Simulation summary

rev-vdW-DF2 with HSE06 band edges gives a lanthanum atom occupying a niobium lattice site in B-Nb2O5 (C2/c, monoclinic) (with the pure elements as reservoirs) (remark: not converged with the cell's size; not checked against measurements) a formation energy (E_F = E_g/2) of 1.74 eV and a most stable charge state with the Fermi level at midgap of -2 e.
rev-vdW-DF2 with HSE06 band edges predicts that a bismuth atom occupying a sulfur lattice site in 1T-HfS2 (P-3m1, trigonal) (with the pure elements as reservoirs) (remark: not checked against measurements) has a formation energy (E_F = E_g/2) of 3.28 eV and a most stable charge state with the Fermi level at midgap of 3 e.
HSE gives copper in an interstitial position in InAl3As4 (P-43m, cubic) (an ordered alloy, with the pure elements as reservoirs) (remark: a lower state may be missing; not checked against measurements) a formation energy (E_F = E_g/2) of 1.11 eV, a most stable charge state with the Fermi level at midgap of 1 e, a formation energy in the +1 charge state with the Fermi level at the valence band maximum of 0.03 eV, a formation energy in the 0 charge state with the Fermi level at the valence band maximum of 2.10 eV and a formation energy in the -1 charge state with the Fermi level at the valence band maximum of 4.21 eV.
r²SCAN with HSE06 band edges gives Li on Al's site in InAlP2 (P-4m2) (with the pure elements as reservoirs) (remark: not checked against measurements) a formation energy (E_F = E_g/2) of 1.47 eV and a most stable charge state with the Fermi level at midgap of -2 e.
HSE predicts that a silicon atom occupying an aluminum lattice site in Ga3AlP4 (P-43m, cubic) (an ordered alloy, with the pure elements as reservoirs) (remark: not checked against measurements) has a formation energy (E_F = E_g/2) of 1.22 eV, a most stable charge state with the Fermi level at midgap of 1 e and a formation energy in the +1 charge state with the Fermi level at the valence band maximum of 0.07 eV.
HSE gives interstitial Au in Bi3SbTe6 (R-3m) (an ordered alloy, with the pure elements as reservoirs) (remark: a lower state may be missing; not checked against measurements) a formation energy (E_F = E_g/2) of 0.69 eV, a most stable charge state with the Fermi level at midgap of 1 e, a formation energy in the +1 charge state with the Fermi level at the valence band maximum of 0.33 eV and a formation energy in the -1 charge state with the Fermi level at the valence band maximum of 1.71 eV.
r²SCAN with HSE06 band edges predicts that a lanthanum atom occupying an indium lattice site in InAl3P4 (P-43m, cubic) (an ordered alloy, with the pure elements as reservoirs) (remark: not checked against measurements) has a formation energy (E_F = E_g/2) of -0.23 eV and a most stable charge state with the Fermi level at midgap of 0.00 e.
rev-vdW-DF2 with HSE06 band edges gives a palladium atom occupying a molybdenum lattice site in 2H-MoTe2 (with the pure elements as reservoirs) (remark: not checked against measurements) a formation energy (E_F = E_g/2) of 1.82 eV and a most stable charge state with the Fermi level at midgap of 0.00 e.
HSE predicts that a palladium atom occupying a scandium lattice site in bixbyite Sc2O3 (on the 8a site with 6 O neighbours at a mean 2.12 Å, with the pure elements as reservoirs) (remark: a hybrid suits this metal reservoir poorly; not checked against measurements) has a formation energy (E_F = E_g/2) of 8.88 eV, a most stable charge state with the Fermi level at midgap of -1 e, a formation energy in the +1 charge state with the Fermi level at the valence band maximum of 6.66 eV, a formation energy in the 0 charge state with the Fermi level at the valence band maximum of 9.05 eV, a formation energy in the -1 charge state with the Fermi level at the valence band maximum of 11.74 eV and a formation energy in the -2 charge state with the Fermi level at the valence band maximum of 15.80 eV.
r²SCAN with HSE06 band edges predicts that silicon in an interstitial position in A-La2O3 (with the pure elements as reservoirs) (remark: a lower state may be missing; an unsure finite-size correction; not checked against measurements) has a formation energy (E_F = E_g/2) of -0.18 eV.
rev-vdW-DF2 with HSE06 band edges gives Mo on Bi's site in BiSbTe3 (P2/m) (an ordered alloy, with the pure elements as reservoirs) (remark: an unsure finite-size correction; not checked against measurements) a formation energy (E_F = E_g/2) of 1.38 eV and a most stable charge state with the Fermi level at midgap of 0.00 e.
HSE gives As on Se's site in rock-salt PbSe (Fm-3m) (with the pure elements as reservoirs) (remark: not checked against measurements) a formation energy (E_F = E_g/2) of 1.34 eV, a most stable charge state with the Fermi level at midgap of -1 e and a formation energy in the -1 charge state with the Fermi level at the valence band maximum of 1.70 eV.
HSE predicts that a fluorine atom occupying an oxygen lattice site in MgZnO2 (Pmc2_1, orthorhombic) (an ordered alloy, on the 2a site with 2 Mg + 2 Zn neighbours at a mean 1.98 Å, with the pure elements as reservoirs) (remark: not checked against measurements) has a formation energy (E_F = E_g/2) of -1.48 eV, a most stable charge state with the Fermi level at midgap of 1 e and a formation energy in the +1 charge state with the Fermi level at the valence band maximum of -3.41 eV.
r²SCAN+rVV10 with HSE06 band edges gives interstitial Mo in cristobalite-like GeSe2 (I-42d) (with the pure elements as reservoirs) (remark: a lower state may be missing; not checked against measurements) a formation energy (E_F = E_g/2) of 1.88 eV and a most stable charge state with the Fermi level at midgap of 1 e.
rev-vdW-DF2 with HSE06 band edges gives interstitial Mn in wurtzite InN (P63mc) (with the pure elements as reservoirs) (remark: an unsure finite-size correction; a lower state may be missing; not checked against measurements) a formation energy (E_F = E_g/2) of 0.52 eV and a most stable charge state with the Fermi level at midgap of 2 e.
r²SCAN with HSE06 band edges predicts that an iron atom occupying a gallium lattice site in GaAl3P4 (P-43m, cubic) (an ordered alloy, with the pure elements as reservoirs) (remark: not checked against measurements) has a formation energy (E_F = E_g/2) of 1.65 eV and a most stable charge state with the Fermi level at midgap of 0.00 e.
r²SCAN+rVV10 with HSE06 band edges gives iron in an interstitial position in 2H-MoSe2 (P6_3/mmc, hexagonal) (with the pure elements as reservoirs) (remark: a lower state may be missing; not checked against measurements) a formation energy (E_F = E_g/2) of 2.11 eV and a most stable charge state with the Fermi level at midgap of 1 e.
rev-vdW-DF2 with HSE06 band edges predicts that Se on P's site in zinc-blende BP (F-43m) (with the pure elements as reservoirs) (remark: not checked against measurements) has a formation energy (E_F = E_g/2) of 1.91 eV and a most stable charge state with the Fermi level at midgap of 1 e.
rev-vdW-DF2 with HSE06 band edges predicts that Ba on B's site in BN (F-43m) (with the pure elements as reservoirs) (remark: not converged with the cell's size; not checked against measurements) has a formation energy (E_F = E_g/2) of 18.60 eV and a most stable charge state with the Fermi level at midgap of -1 e.
rev-vdW-DF2 with HSE06 band edges predicts that Rh on Al's site in Al2SbAs (P-4m2) (an ordered alloy, with the pure elements as reservoirs) (remark: not checked against measurements) has a formation energy (E_F = E_g/2) of 1.60 eV and a most stable charge state with the Fermi level at midgap of 0.00 e.
r²SCAN with HSE06 band edges gives a germanium atom occupying a selenium lattice site in Zn4SeS3 (P-43m, cubic) (an ordered alloy, with the pure elements as reservoirs) (remark: not checked against measurements) a formation energy (E_F = E_g/2) of 4.20 eV and a most stable charge state with the Fermi level at midgap of 0.00 e.
rev-vdW-DF2 with HSE06 band edges predicts that a vanadium atom occupying a cadmium lattice site in wurtzite CdS (with the pure elements as reservoirs) (remark: not checked against measurements) has a formation energy (E_F = E_g/2) of -0.13 eV and a most stable charge state with the Fermi level at midgap of 1 e.
HSE gives a cerium atom occupying a zirconium lattice site in HfZrO4 (Cmmm, orthorhombic) (with the pure elements as reservoirs) (remark: a hybrid suits this metal reservoir poorly; not checked against measurements) a formation energy (E_F = E_g/2) of 0.37 eV, a most stable charge state with the Fermi level at midgap of 0.00 e, a formation energy in the 0 charge state with the Fermi level at the valence band maximum of 0.37 eV and a formation energy in the -1 charge state with the Fermi level at the valence band maximum of 3.76 eV.
HSE gives a cobalt atom occupying a tantalum lattice site in B-Ta2O5 (C2/c, monoclinic) (with the pure elements as reservoirs) (remark: a hybrid suits this metal reservoir poorly; not checked against measurements) a formation energy (E_F = E_g/2) of 7.51 eV, a most stable charge state with the Fermi level at midgap of -2 e, a formation energy in the +4 charge state with the Fermi level at the valence band maximum of 4.77 eV, a formation energy in the -1 charge state with the Fermi level at the valence band maximum of 10.98 eV, a formation energy in the -2 charge state with the Fermi level at the valence band maximum of 12.26 eV and a formation energy in the -3 charge state with the Fermi level at the valence band maximum of 14.72 eV.